Calculated properties

Task: estimate the DFT (PBE) result for AgLi7O4 [Cm] (on the lattice of NaLi7O4).
Answer: calculated E_gap 2.21 eV

Task: estimate the DFT (PBE) result for CdInAlO4 [R3m] (-2% strain applied along the [0001] axis).
Answer: calculated E_gap 1.03 eV